compound	space group	case	functional	remark	result
monoclinic ZrTiO4	P2_1, #4	Bi_{Ti}, 1 in 4	WC	doubtful	net spin moment of the cell 0.218 μB; largest spin moment on one atom 0.034 μB
Mg2AsH	P4/mmm	-	GGA-PBEsol	-	lattice constant a 4.216 Å; lattice constant c 3.620 Å
orthorhombic Ni2GaBi	Pmc2_1, #26	(010) face, 12.0 Å film	GGA-PBEsol	-	surface energy 0.8 J/m2
C14 Mg2Y	P6_3/mmc, #194	(10-10) face, 15.6 Å film	GGA-PBEsol	-	density of states within about 0.2 eV of the Fermi level 1.115 states/eV per atom
orthorhombic Pb2GeSiO8	Pmmm, #47	-	GGA-PBEsol	-	density 7.745 g/cm³; mean distance to the nearest neighbour 1.939 Å; lattice constant a 3.087 Å; lattice constant b 6.598 Å; lattice constant c 6.768 Å; mean distance from Pb to its 6 nearest neighbours 2.098 Å
hexagonal AuCuSn2	P-6m2, #187	(11-20) face, 4.2 Å film	r²SCAN	doubtful: it includes the strain energy of another functional's geometry	surface energy 0.7 J/m2
hexagonal SrCuSb	P6_3/mmc, #194	(11-20) face, 8.9 Å film	r²SCAN	-	electron affinity 2.7 eV
tetragonal SnO	-	Vac_{O}⁰, under -0.75% of biaxial strain in the (001) plane, 32-atom cell	LDA	-	density of states within about 0.4 eV of the Fermi level 0.059 states/eV per atom